{"compound": "CaYbMg4Bi4", "space_group": "C2/m", "method": "PBEsol", "average distance from the Ca site to its 6 nearest neighbors [Å]": 3.258}
{"compound": "CaGa2H2", "space_group": "P-3m1", "system": "on the lattice of BaGa2H2", "method": "r2SCAN", "average distance from the Ca site to its 6 nearest neighbors [Å]": 2.669}